Crystal & Space group & System & Functional & Average distance between Al and its 6 nearest neighbours [angstrom] & Average distance between Sc and its 6 nearest neighbours [angstrom] \\
\hline
Ag$_{2}$ScAlO$_{4}$ & P2/m, #10 & 3 + 3 superlattice & HSE06 & 1.946 & 2.096 \\